Simulation summary

According to rev-vdW-DF2 on r2SCAN+rVV10 geometries, the reaction Si-CH3 + H2O → Si-OH + CH4 of one molecule with one Si-CH3 bond in OSG (SiCOH) with one methyl group per Si atom (modeled as Si₂₂C₂₂O₃₃H₆₆) (representative scissile bond of 1.84 Å, attacked Si center bearing 3 O and 1 C, departing C bearing 3 H and 1 Si, angled 109°, 112° and 112° from that bond) (remark: barely checked against measurements; the glass is a bond-switching model; probably about 0.2 eV too low, to judge by coupled cluster on molecules) has a ΔE‡ (relative to the separated gas molecule and glass) of 1.76 eV and an Ea (from the molecule's lowest state next to the bond) of 1.95 eV.
At the rev-vdW-DF2//r2SCAN+rVV10 level, the reaction Hf(NMe2)4 → Hf(NMe2)3* + NMe2* (Hf(NMe2)4 = tetrakis(dimethylamido)hafnium) at a full inhibitor layer of diethyl sulfide (bound by Et2S → C2H5S* + C2H5*; 2.5 per nm²), less one molecule per cell, on bare Ru(0001) (1.57 nm² cell) (remark: not checked against measurements; the inhibitors move aside, over an unknown barrier; the top may be a constrained point on the way into the layer) shows a transition-state energy relative to the separated reactants of -0.34 eV, a transition-state energy relative to the adsorbed state of 0.68 eV and a shift of the transition-state energy by the inhibitor, inhibited less uninhibited surface, each at its best site of 2.22 eV.
At the rev-vdW-DF2//r2SCAN+rVV10 level, the reaction AsH3(g) → AsH2* + H* (dissociative adsorption; AsH2 goes to the Si atom and H to the Sb atom) at the two atoms of one dimer (bare Si and bare Sb) on clean Si(001)-(2×1) surface (2.36 nm² slab cell) (remark: r2SCAN+rVV10 missed its lab check on barriers; a barrierless path may exist; a lower path may exist) shows a transition-state energy relative to the separated reactants of 0.30 eV and a reverse barrier height Eb,rev of 0.97 eV.
According to r2SCAN+rVV10, the reaction HfCpCl3 → Hf(C5H5)Cl2* + Cl* (HfCpCl3 = trichloro(cyclopentadienyl)hafnium) at a full inhibitor layer of butanethiol (bound by BuSH → C4H9* + S* + ½ H2; 2.7 per nm²), less one molecule per cell, on clean tungsten (110) surface (lateral cell area: 1.48 nm²) (remark: not checked against measurements) has a transition-state energy relative to the separated reactants of -1.49 eV, a transition-state energy relative to the adsorbed state of 0.36 eV and an energy of the adsorbed products relative to the separated reactants of -1.91 eV.
At the rev-vdW-DF2//r2SCAN+rVV10 level, the reaction Mo(MeCp)(CO)2(NO) → Mo(MeCp)(CO)2* + NO* (Mo(MeCp)(CO)2(NO) = dicarbonyl(methylcyclopentadienyl)(nitrosyl)molybdenum) on bare C54-TiSi2(001) (1.57 nm² cell) (remark: r2SCAN+rVV10 missed its lab check on barriers; from a constrained structure, not a true saddle; the slab has a lower form) shows a transition-state energy relative to the separated reactants of -3.97 eV.
According to optB88-vdW//r2SCAN+rVV10, the reaction O-H* + HfCl4 → O-HfCl3* + HCl at a full inhibitor layer of bis(dimethylamino)dimethylsilane (bound by SiMe2(NMe2)2 + H* → SiC4H12N* + C2H7N; 0.7 per nm²) on SiOCH model surface of methylated a-SiO₂ (2.8 Si-CH₃/nm², 1.4 OH/nm²) (lateral cell area: 1.45 nm²) (remark: not checked against measurements; one patch of a glass that a learned potential made; the slab may have a lower form) has a transition-state energy relative to the separated reactants of 0.06 eV, a transition-state energy relative to the adsorbed state of 0.72 eV, a shift of the transition-state energy by the inhibitor, inhibited less uninhibited surface, each at its best site of 0.45 eV, an energy of the adsorbed products relative to the separated reactants of -0.26 eV and a reaction energy between isolated reactants and isolated products of 0.12 eV.
According to r2SCAN+rVV10, the reaction O-H* + Ti(NMe2)4 → O-Ti(NMe2)3* + HNMe2 (Ti(NMe2)4 = tetrakis(dimethylamido)titanium) at a full inhibitor layer of aniline (bound by aniline + OH* → C6H6N* + H2O; 2.7 per nm²), less one molecule per cell, on amorphous TiO2 with 4.1 OH per nm² (1.46 nm² cell) (remark: not checked against measurements; one patch of a glass that a learned potential made) has a transition-state energy relative to the separated reactants of -0.85 eV, a transition-state energy relative to the adsorbed state of 0.70 eV, an energy of the adsorbed products relative to the separated reactants of -2.60 eV and a reaction energy between isolated reactants and isolated products of -2.14 eV.
At the r2SCAN+rVV10 level, the reaction Ru(tmm)(CO)3 → Ru(tmm)(CO)2* + CO* (Ru(tmm)(CO)3 = tricarbonyl(trimethylenemethane)ruthenium) at a full inhibitor layer of 1-octanethiol (bound by OctSH → C8H17S* + ½ H2; 6.1 per nm²), less one molecule per cell, on clean copper (111) surface (lateral cell area: 1.48 nm²) (remark: not checked against measurements; a higher saddle may lie on the way; an unconfirmed saddle; the inhibitors move aside, over an unknown barrier) shows a transition-state energy relative to the separated reactants of 2.46 eV, a transition-state energy relative to the adsorbed state of 3.04 eV and a shift of the transition-state energy by the inhibitor, inhibited less uninhibited surface, each at its best site of 3.21 eV.
At the HSE06-D3(BJ)//r2SCAN+rVV10 level, the reaction O-H* + MoCl5 → O-MoCl4* + HCl at a full inhibitor layer of (dimethylamino)trimethylsilane (bound by SiMe3(NMe2) + H* → SiC3H9* + C2H7N; 2.7 per nm²), less one molecule per cell, on amorphous Al2O3 with 7.2 OH per nm² (1.11 nm² cell) (remark: not checked against measurements; one patch of a glass that a learned potential made; the slab has a lower form) shows a transition-state energy relative to the separated reactants of -1.56 eV, a transition-state energy relative to the adsorbed state of 0.01 eV, a shift of the transition-state energy by the inhibitor, inhibited less uninhibited surface, each at its best site of -0.11 eV, an energy of the adsorbed products relative to the separated reactants of -2.25 eV and a reaction energy between isolated reactants and isolated products of -1.78 eV.
At the ωB97M-V//r2SCAN+rVV10 level, the reaction Hf(NEtMe)4 → HfC12H32N4(H)* (in which the surface's O-H bond parts, with what it took from the surface in brackets; Hf(NEtMe)4 = tetrakis(ethylmethylamido)hafnium) at a full inhibitor layer of butanethiol (bound by BuSH + OH* → C4H9S* + H2O; 3.3 per nm²) on amorphous HfO2 with 6.7 OH per nm² (1.19 nm² cell) (remark: not checked against measurements; from a constrained structure, not a true saddle; one patch of a glass that a learned potential made; the top may be a constrained point on the way into the layer) shows a transition-state energy relative to the separated reactants of -0.70 eV and a shift of the transition-state energy by the inhibitor, inhibited less uninhibited surface, each at its best site of 0.95 eV.
According to HSE06-D3(BJ)//r2SCAN+rVV10, the reaction [C5HF6O2]* + HfCp(NMe2)3 → NMe2* + [C5HF6O2]Hf(C5H5)(NMe2)2 (HfCp(NMe2)3 = (cyclopentadienyl)tris(dimethylamido)hafnium) at a full inhibitor layer of hexafluoroacetylacetone (enol) (bound by Hhfac + NH2* → C5HO2F6* + NH3; 1.7 per nm²), less one molecule per cell, on amorphous Si₃N₄ with surface densities of 4.3 NH₂ and 4.3 NH per nm² (lateral cell area: 1.16 nm²) (remark: not checked against measurements; a higher saddle may lie on the way; from a constrained structure, not a true saddle; its edge-sharing tetrahedra may be unusually reactive; one patch of a glass that a learned potential made; other bonds change too; the slab has a lower form) has a transition-state energy relative to the separated reactants of 1.25 eV and a transition-state energy relative to the adsorbed state of 2.39 eV.
At the rev-vdW-DF2 on r2SCAN+rVV10 geometries level, the reaction Si-C + HCl → Si-Cl + H-C of one molecule with one Si-C bond in a-SiCN:H with 39 at.% H (modeled as Si₃₆N₂₂C₂₈H₅₄) (minimum from a search over such bonds) (remark: barely checked against measurements; the glass is a bond-switching model; probably about 0.2 eV too low, to judge by coupled cluster on molecules; the molecule may have easier ways to react) shows a ΔE‡ (relative to the separated gas molecule and glass) of -0.06 eV.
At the optB88-vdW//r2SCAN+rVV10 level, the reaction MoCl5 → MoCl4* + Cl* at a full inhibitor layer of butylphosphonic acid (bound by BuPO3H2 + OH* → PC4H10O3* + H2O; 4.7 per nm²) on amorphous Ta2O5 with 4.7 OH per nm² (1.27 nm² cell) (remark: not checked against measurements; from a constrained structure, not a true saddle; one patch of a glass that a learned potential made; the slab has a lower form) shows a transition-state energy relative to the separated reactants of 4.74 eV and a transition-state energy relative to the adsorbed state of 5.55 eV.
At the r2SCAN+rVV10 level, the reaction Mo(cht)(CO)3 → C10H7MoO3* + H* (by C-H scission, on the surface's metal atoms; Mo(cht)(CO)3 = tricarbonyl(cycloheptatriene)molybdenum) at a full inhibitor layer of butanethiol (bound by BuSH → C4H9S* + ½ H2; 5.6 per nm²), less one molecule per cell, on clean TiN(100) surface (lateral cell area: 1.78 nm²) (remark: not checked against measurements; from a constrained structure, not a true saddle; the inhibitors move aside, over an unknown barrier; the reference layer relaxed to a lower form) shows a transition-state energy relative to the separated reactants of 2.85 eV, a transition-state energy relative to the adsorbed state of 3.43 eV and a shift of the transition-state energy by the inhibitor, inhibited less uninhibited surface, each at its best site of 3.56 eV.
According to r2SCAN+rVV10, the reaction Si-N + H2O → Si-OH + H-N of one molecule with one Si-N bond in Hf₂Si₂O₅N₂ (amorphous) (single bond of length 1.69 Å chosen for a low saddle-point energy, nearest neighbours 3 O and 1 N for the attacked Si, 1 Si and 3 Hf for the leaving N, angles to the bond at the latter 95°, 97° and 138°) (remark: barely checked against measurements; a learned potential made the glass; other bonds change too; probably about 0.2 eV too low, to judge by coupled cluster on molecules; the search is unsure in glasses with a metal; the attacked bond doesn't fully break) has a ΔE‡ (relative to the separated gas molecule and glass) of 0.03 eV.
At the PBE0-D3(BJ) on r2SCAN+rVV10 geometries level, the reaction Si-N + HF → Si-F + H-N of one molecule with one Si-N bond in a-SiOCN (11 at.% H, Si₄₀O₄₀N₁₈C₁₀H₁₄ supercell) (one 1.73 Å Si-N bond singled out for a low TS, attacked Si center bearing 3 O and 1 N, outgoing N attached to 1 H and 2 Si with its other bonds 116° and 116° from the one that breaks) (remark: barely checked against measurements; the glass is a bond-switching model; probably about 0.2 eV too low, to judge by coupled cluster on molecules; the highest of 2 saddles) shows a ΔE‡ (relative to the separated gas molecule and glass) of 0.02 eV and an Ea (from the molecule's lowest state next to the bond) of 0.79 eV.
According to rev-vdW-DF2//r2SCAN+rVV10, the reaction O-H* + GaMe3 → O-GaMe2* + CH4 (first ligand exchange) on hydroxylated wurtzite ZnO(0001) with 5.6×10¹⁴ cm⁻² bridging OH groups (1.08 nm² slab cell) (remark: r2SCAN+rVV10 missed its lab check on barriers; the polar slab has an unscreened field) has a transition-state energy relative to the separated reactants of -0.22 eV and a reverse activation barrier measured from the adsorbed final state of 1.70 eV.
According to PBE0-D3(BJ) on r2SCAN+rVV10 geometries, the reaction B-C + HF → B-F + H-C of one molecule with one B-C bond in amorphous SiBCN with 8% H (modelled as Si28B24N54C8H10) (at one 1.55 Å bond picked for a low transition state, with the attacked B bonded to 2 N and 1 C, and the leaving C to 3 B and 1 Si at angles of 93°, 99° and 105° to the bond) (remark: barely checked against measurements; the glass is a bond-switching model; this glass's gap and easiest reactions may be those of defects; probably about 0.2 eV too low, to judge by coupled cluster on molecules) has a ΔE‡ (relative to the separated gas molecule and glass) of 1.17 eV and an Ea (from the molecule's lowest state next to the bond) of 1.92 eV.
According to rev-vdW-DF2//r2SCAN+rVV10, the reaction Hf(NMe2)4 → C8H23HfN4* + H* (by C-H scission; Hf(NMe2)4 = tetrakis(dimethylamido)hafnium) at a full inhibitor layer of ethanol (bound by EtOH → C2H5O* + ½ H2; 4.2 per nm²), less one molecule per cell, on clean platinum (111) surface (lateral cell area: 1.67 nm²) (remark: not checked against measurements; from a constrained structure, not a true saddle) has a transition-state energy relative to the separated reactants of -1.39 eV and a shift of the transition-state energy by the inhibitor, inhibited less uninhibited surface, each at its best site of 1.37 eV.
At the HSE06-D3(BJ)//r2SCAN+rVV10 level, the reaction O-H* + HfCl4 → O-HfCl3* + HCl at a full inhibitor layer of ethanol (bound by EtOH + OH* → C2H5O* + H2O; 4.5 per nm²), less one molecule per cell, on hydroxylated monoclinic ZrO2(-111), with 4.5 bridging OH per nm² (1.33 nm² cell) (remark: not checked against measurements; from a constrained structure, not a true saddle; the true top may be higher) shows a transition-state energy relative to the separated reactants of -2.67 eV, a transition-state energy relative to the adsorbed state of 0.54 eV and a shift of the transition-state energy by the inhibitor, inhibited less uninhibited surface, each at its best site of 0.14 eV.
According to PBE0-D3(BJ) on r2SCAN+rVV10 geometries, the reaction Si-O + H2O → Si-OH + H-O of one molecule with one Si-O bond in Si₄O₅N₂ (amorphous) (for one 1.65 Å Si–O bond selected for low transition-state energy, attacked Si coordinated by 2 O and 2 N, leaving O by 2 Si, Si–O–Si angle 91°) (remark: barely checked against measurements; a learned potential made the glass; probably about 0.2 eV too low, to judge by coupled cluster on molecules; the highest of 2 saddles) has a ΔE‡ (relative to the separated gas molecule and glass) of -0.01 eV and an Ea (from the molecule's lowest state next to the bond) of 0.27 eV.
According to rev-vdW-DF2//r2SCAN+rVV10, the reaction Mo(PhEt)2 → C16H19Mo* + H* (by C-H scission; Mo(PhEt)2 = bis(ethylbenzene)molybdenum) at a full inhibitor layer of trimethoxy(propyl)silane (bound by Si(nPr)(OMe)3 → SiC5H13O2* + CH2O* + ½ H2; 2.0 per nm²), less one molecule per cell, on clean molybdenum (110) surface (lateral cell area: 1.54 nm²) (remark: not checked against measurements; from a constrained structure, not a true saddle) has a transition-state energy relative to the separated reactants of -1.09 eV and a shift of the transition-state energy by the inhibitor, inhibited less uninhibited surface, each at its best site of 2.00 eV.
According to r2SCAN on r2SCAN+rVV10 geometries, the reaction P-O + H2O → P-OH + H-O of one molecule with one P-O bond in P-doped silica glass (PSG, atomic P/Si = 1/8, Si₃₂P₄O₇₄ supercell) (average of 3 typical bonds) (remark: barely checked against measurements; the glass is a bond-switching model; probably about 0.2 eV too low, to judge by coupled cluster on molecules; the H passes by way of another atom; at some sites a higher saddle may lie on the way) has a ΔE‡ (relative to the separated gas molecule and glass) of 1.62 eV.
At the rev-vdW-DF2 on r2SCAN+rVV10 geometries level, the reaction Si-Si + HF → Si-F + H-Si of one molecule with one Si-Si bond in hydrogenated amorphous silicon (a-Si:H) containing 10% hydrogen (H₁₂Si₁₀₈ supercell) (at one 2.43 Å bond picked for a low product, with the attacked Si bonded to 4 Si, and the leaving Si to 4 Si at angles of 62°, 91° and 119° to the bond) (remark: barely checked against measurements; a learned potential made the glass; other bonds change too; some cells of the glass have a lower form; probably about 0.2 eV too low, to judge by coupled cluster on molecules; the highest of 2 saddles) shows a ΔE‡ (relative to the separated gas molecule and glass) of 0.19 eV.